HSE predicts that BeHgZnTe3 [#44] has a formation energy of -0.42 eV/atom.